First-principles data

Experiment gives Ni2SiO4 (Fd-3m) a density of 5.351 g/cm³ (spinel, single crystal, 298 K). r2SCAN+U gives nickel(II) orthosilicate (Ni2SiO4) (space group Fd-3m) a density ρ of 5.32 g cm⁻³ and a formation energy with respect to competing phases of -7 meV per atom. In experiments on Sr2TiO4 (I4/mmm), the density is 4.7 g/cm³. r2SCAN+rVV10 gives layered perovskite distrontium titanate a density ρ of 5.06 g cm⁻³, a formation energy with respect to competing phases of -10 meV per atom and an atomisation energy per atom of 6.30 eV atom⁻¹. r2SCAN+U predicts that Al2VO4 (space group Imma) has a density ρ of 4.17 g cm⁻³ and a formation energy with respect to competing phases of 60 meV per atom. r2SCAN predicts that Ta3Fe3AlSi5 (space group Immm) has a density ρ of 9.25 g cm⁻³, a formation energy with respect to competing phases of 9 meV per atom, an atomisation energy per atom of 5.84 eV atom⁻¹ and an electronic density of states at the Fermi level N(EF) of 0.45 per eV per atom. r2SCAN gives Ta8B11 (space group Cmcm) a density ρ of 13.41 g cm⁻³, a formation energy with respect to competing phases of 4 meV per atom, an atomisation energy per atom of 7.75 eV atom⁻¹ and an electronic density of states at the Fermi level N(EF) of 0.25 per eV per atom. r2SCAN predicts that Sr2OTe (space group P4/nmm) has a density ρ of 4.86 g cm⁻³, a formation energy with respect to competing phases of 1 meV per atom and an atomisation energy per atom of 4.68 eV atom⁻¹. When Ba3NiTa2O9 (P-3m1) is measured, the density is 8.017 g/cm³ (1:2 ordered hexagonal perovskite, theoretical density from lattice parameters). r2SCAN gives barium nickel tantalate (Ba3NiTa2O9) (space group P-3m1) a density ρ of 7.98 g cm⁻³, a formation energy with respect to competing phases of -49 meV per atom and an atomisation energy per atom of 6.54 eV atom⁻¹. When CoB (Pnma) is measured, the density is 7.25 g/cm³ (single crystal, 291 K, specific gravity). r2SCAN gives cobalt monoboride (CoB) (space group Cmcm) (no spin) a density ρ of 7.59 g cm⁻³, an atomisation energy per atom of 5.73 eV atom⁻¹ and an electronic density of states at the Fermi level N(EF) of 0.313 per eV per atom. r2SCAN predicts that Hf3ZrTc2 (space group P4/mmm) has a density ρ of 11.92 g cm⁻³, a formation energy with respect to competing phases of 11 meV per atom, an atomisation energy per atom of 6.57 eV atom⁻¹ and an electronic density of states at the Fermi level N(EF) of 0.89 per eV per atom. r2SCAN predicts that Fe3Al8 (space group C2/c) has a density ρ of 4.29 g cm⁻³, a formation energy with respect to competing phases of 12 meV per atom, an atomisation energy per atom of 4.12 eV atom⁻¹ and an electronic density of states at the Fermi level N(EF) of 0.24 per eV per atom. r2SCAN+rVV10 gives delafossite copper tantalum nitride (space group R-3m) a density ρ of 9.20 g cm⁻³, a formation energy with respect to competing phases of 142 meV per atom and an atomisation energy per atom of 6.22 eV atom⁻¹. r2SCAN predicts that NaRu2GeN (space group Cmcm) has a density ρ of 6.84 g cm⁻³, a formation energy with respect to competing phases of 55 meV per atom, an atomisation energy per atom of 4.61 eV atom⁻¹ and an electronic density of states at the Fermi level N(EF) of 0.55 per eV per atom. r2SCAN predicts that Ca2WO5 (space group P2_1/c) has a density ρ of 5.56 g cm⁻³, a formation energy with respect to competing phases of 41 meV per atom and an atomisation energy per atom of 6.25 eV atom⁻¹. r2SCAN+rVV10 gives Pb2Ti3O8 (space group C2/m) a density ρ of 6.43 g cm⁻³, a formation energy with respect to competing phases of 39 meV per atom and an atomisation energy per atom of 6.11 eV atom⁻¹. r2SCAN gives bismuth metasilicate (Bi2SiO5) (space group Cmc2_1) a density ρ of 7.82 g cm⁻³, a formation energy with respect to competing phases of 11 meV per atom and an atomisation energy per atom of 4.91 eV atom⁻¹. r2SCAN+rVV10 gives Mo3Sb7 (space group Im-3m) (no spin) a density ρ of 8.60 g cm⁻³, an atomisation energy per atom of 3.78 eV atom⁻¹ and an electronic density of states at the Fermi level N(EF) of 0.904 per eV per atom. r2SCAN gives Nb6OsPd (space group I4/mmm) a density ρ of 10.46 g cm⁻³, a formation energy with respect to competing phases of 67 meV per atom, an atomisation energy per atom of 6.54 eV atom⁻¹ and an electronic density of states at the Fermi level N(EF) of 0.76 per eV per atom. Experimentally, NaNbO3 (lueshite, Pbcm) has a density of 4.575 g/cm³ (X-ray density). r2SCAN predicts that sodium niobium oxide (NaNbO3) (space group Pna2_1) has a density ρ of 4.60 g cm⁻³, a formation energy with respect to competing phases of -48 meV per atom and an atomisation energy per atom of 5.95 eV atom⁻¹. r2SCAN+rVV10 gives K3Ca2SbO6 (space group C2/m) a density ρ of 3.85 g cm⁻³, a formation energy with respect to competing phases of -40 meV per atom and an atomisation energy per atom of 4.58 eV atom⁻¹. r2SCAN gives Cu3Nb2O8 (space group P-1) a density ρ of 5.60 g cm⁻³, a formation energy with respect to competing phases of 29 meV per atom and an atomisation energy per atom of 5.50 eV atom⁻¹. r2SCAN gives BaPd2PbAs (space group I4/mmm) a density ρ of 8.99 g cm⁻³, a formation energy with respect to competing phases of 20 meV per atom, an atomisation energy per atom of 3.92 eV atom⁻¹ and an electronic density of states at the Fermi level N(EF) of 0.37 per eV per atom. PBEsol predicts that copper chromate (CuCrO4) (space group Cmcm) has a density ρ of 4.32 g cm⁻³ and an electronic density of states at the Fermi level N(EF) of 0.43 per eV per atom. r2SCAN+rVV10 gives AgCd2InSe4 (space group I-42m) a density ρ of 5.65 g cm⁻³, a formation energy with respect to competing phases of 1 meV per atom and an atomisation energy per atom of 3.01 eV atom⁻¹. r2SCAN gives Hf4GaAlC2 (space group P-6m2) a density ρ of 10.58 g cm⁻³, a formation energy with respect to competing phases of 27 meV per atom, an atomisation energy per atom of 6.70 eV atom⁻¹ and an electronic density of states at the Fermi level N(EF) of 0.27 per eV per atom. r2SCANh gives Y24Cu7CrO48 (space group P-1) a density ρ of 5.50 g cm⁻³ and a formation energy with respect to competing phases of 55 meV per atom. r2SCAN+rVV10 gives RbErZnTe3 (space group Cmcm) a density ρ of 5.79 g cm⁻³ and a formation energy with respect to competing phases of -7 meV per atom. optB86b-vdW gives RbIrAs (space group P4/nmm) a density ρ of 6.57 g cm⁻³, a formation energy with respect to competing phases of 17 meV per atom and an electronic density of states at the Fermi level N(EF) of 0.56 per eV per atom. r2SCAN gives Bi2Mg4O9 (space group P-3c1) a density ρ of 6.35 g cm⁻³, a formation energy with respect to competing phases of -8 meV per atom and an atomisation energy per atom of 4.50 eV atom⁻¹. r2SCAN predicts that Ba2TmBiO6 (space group R-3) has a density ρ of 8.00 g cm⁻³ and a formation energy with respect to competing phases of -99 meV per atom. r2SCAN gives Ag16Cd8PtSi7O32 (space group P1) a density ρ of 6.76 g cm⁻³, a formation energy with respect to competing phases of 101 meV per atom and an atomisation energy per atom of 4.19 eV atom⁻¹. r2SCAN+rVV10 gives disodium ditungstate (Na2W2O7) (space group Cmc2_1) a density ρ of 6.43 g cm⁻³, a formation energy with respect to competing phases of -2 meV per atom and an atomisation energy per atom of 5.90 eV atom⁻¹. r2SCAN predicts that SnTe5 (space group P2/m) has a density ρ of 6.31 g cm⁻³, a formation energy with respect to competing phases of 51 meV per atom, an atomisation energy per atom of 2.47 eV atom⁻¹ and an electronic density of states at the Fermi level N(EF) of 0.38 per eV per atom.